compound	space group	functional	result
GeSiON2	Cm	DFT-r2SCAN	formation energy relative to the convex hull 51 meV atom⁻¹; cohesive energy E_c 5.43 eV atom⁻¹; density 3.78 g/cm³
Sr3Lu2O5Br2	I4/mmm	DFT-r2SCAN	valence-band separation E_v1 − E_v2 0.00 eV
Y3IrPt2In2Sn	#38	DFT-r2SCAN	imaginary part of the interband dielectric function at 3 eV 14; imaginary part of the interband dielectric function at 5 eV 9.0
CsNaLaCl5	#15	r2SCAN+rVV10	volume 35.0 Å³ per atom
PtZn2Al	#59	DFT-r2SCAN	ΔH_f -0.52 eV atom⁻¹
Ba3Zn2Ga9	Immm	DFT-r2SCAN	shortest Zn–Ga distance 2.65 Å; first-neighbor distance r(Ga–Ga) 2.69 Å; shortest Ba–Ga distance 3.29 Å
SrPdIn	C2/m	DFT-r2SCAN	density of electronic states at ε_F 0.47 per eV per atom
Ba4ZnIr3O12	R-3m	DFT-r2SCAN	DOS at E_F with SOC 0.54 per eV per atom